Calculated properties

## rhombohedral CuSe (cupric selenide) in R-3m
r2SCAN+rVV10 results
gravimetric O2 uptake in the first step: 5.6 %

## Ca2Fe2TaN5 in Pca21
DFT-r2SCAN results
net magnetization: 0.00 Bohr magnetons per atom

## HfW4O12 in I4/mmm
r2SCAN+U results
enthalpy of formation: -2.32 eV/atom

## NbV2Mn6 in Fmmm, (100) surface
DFT-r2SCAN results
workfunction: 4.40 eV

## NaFeO2 in P41212, (100) surface
DFT-r2SCAN results
surface energy σ: 1.00 J m⁻²

## TcAg2Zn in R-3m
DFT-r2SCAN results
density: 10.08 g/cm³
decomposition energy ΔEd (compound minus competing phases): 51 meV atom⁻¹
cohesive energy (E_coh): 3.37 eV/atom
DOS at EF: 0.33 per eV per atom

## Ge2TeSe in R-3m
r2SCAN+rVV10 results
density: 6.08 g/cm³
decomposition energy ΔEd (compound minus competing phases): 74 meV atom⁻¹
cohesive energy (E_coh): 3.41 eV/atom

## tetragonal Ti4V4N7 in I4/mmm, double counting: following, bands: pbesol, kelvin: 600
PBEsol+DMFT at 600 K results
magnetic-ion share of the DMFT DOS at the gap edge where that share is smaller (0 if gapless or if a wide band sets the gap): 0.00 %